Calculated properties

r2SCAN+SOC predicts that n-type carriers in orthorhombic BaNb₂O₆ [C222₁] has an absolute Seebeck coefficient S(T = 600 K) at doping level N = 1e+18 cm⁻³ of -746 μV/K, an absolute Seebeck coefficient S(T = 600 K) at doping level N = 1e+19 cm⁻³ of -548 μV/K, an absolute Seebeck coefficient S(T = 600 K) at doping level N = 1e+20 cm⁻³ of -349 μV/K and an absolute Seebeck coefficient S(T = 600 K) at doping level N = 1e+21 cm⁻³ of -149 μV/K.

HSE06+SOC predicts that n-type carriers in silver bismuth telluride AgBiTe₂ [R3̄m] has an absolute Seebeck coefficient S(T = 600 K) at doping level N = 1e+18 cm⁻³ of 15 μV/K, an absolute Seebeck coefficient S(T = 600 K) at doping level N = 1e+19 cm⁻³ of -63 μV/K, an absolute Seebeck coefficient S(T = 600 K) at doping level N = 1e+20 cm⁻³ of -188 μV/K and an absolute Seebeck coefficient S(T = 600 K) at doping level N = 1e+21 cm⁻³ of -77 μV/K.

r2SCAN+SOC predicts that electrons in Zr3TiO8 [I-42m] has an absolute Seebeck coefficient S(T = 600 K) at doping level N = 1e+18 cm⁻³ of -774 μV/K, an absolute Seebeck coefficient S(T = 600 K) at doping level N = 1e+19 cm⁻³ of -576 μV/K, an absolute Seebeck coefficient S(T = 600 K) at doping level N = 1e+20 cm⁻³ of -378 μV/K and an absolute Seebeck coefficient S(T = 600 K) at doping level N = 1e+21 cm⁻³ of -186 μV/K.

HSE06+SOC gives holes in the valence band of Zr(HPO₃)₂ [P3̄] an absolute Seebeck coefficient S(T = 600 K) at doping level N = 1e+18 cm⁻³ of 734 μV/K, an absolute Seebeck coefficient S(T = 600 K) at doping level N = 1e+19 cm⁻³ of 536 μV/K, an absolute Seebeck coefficient S(T = 600 K) at doping level N = 1e+20 cm⁻³ of 338 μV/K and an absolute Seebeck coefficient S(T = 600 K) at doping level N = 1e+21 cm⁻³ of 145 μV/K.

HSE06+SOC gives n-type carriers in bismuth tungsten oxide Bi₂WO₆ [Aea2] an absolute Seebeck coefficient S(T = 600 K) at doping level N = 1e+18 cm⁻³ of -626 μV/K, an absolute Seebeck coefficient S(T = 600 K) at doping level N = 1e+19 cm⁻³ of -428 μV/K, an absolute Seebeck coefficient S(T = 600 K) at doping level N = 1e+20 cm⁻³ of -234 μV/K and an absolute Seebeck coefficient S(T = 600 K) at doping level N = 1e+21 cm⁻³ of -66 μV/K.

r2SCAN+SOC predicts that holes in the valence band of zinc beryllium selenide ZnBe₂Se₃ [Cc] has an absolute Seebeck coefficient S(T = 600 K) at doping level N = 1e+18 cm⁻³ of 605 μV/K, an absolute Seebeck coefficient S(T = 600 K) at doping level N = 1e+19 cm⁻³ of 408 μV/K, an absolute Seebeck coefficient S(T = 600 K) at doping level N = 1e+20 cm⁻³ of 222 μV/K and an absolute Seebeck coefficient S(T = 600 K) at doping level N = 1e+21 cm⁻³ of 90 μV/K.

r2SCAN+SOC gives holes in Cd2(SO4)(OH)2 [C2/c] an absolute Seebeck coefficient S(T = 600 K) at doping level N = 1e+18 cm⁻³ of 725 μV/K, an absolute Seebeck coefficient S(T = 600 K) at doping level N = 1e+19 cm⁻³ of 527 μV/K, an absolute Seebeck coefficient S(T = 600 K) at doping level N = 1e+20 cm⁻³ of 331 μV/K and an absolute Seebeck coefficient S(T = 600 K) at doping level N = 1e+21 cm⁻³ of 151 μV/K.

HSE06+SOC predicts that holes in the valence band of lanthanum tin fluoride LaSnF₇ [P2₁/c] (remark: The holes are so heavy that they may hop rather than move in bands, which the calculation assumes) has an absolute Seebeck coefficient S(T = 600 K) at doping level N = 1e+18 cm⁻³ of 796 μV/K, an absolute Seebeck coefficient S(T = 600 K) at doping level N = 1e+19 cm⁻³ of 597 μV/K, an absolute Seebeck coefficient S(T = 600 K) at doping level N = 1e+20 cm⁻³ of 399 μV/K and an absolute Seebeck coefficient S(T = 600 K) at doping level N = 1e+21 cm⁻³ of 200 μV/K.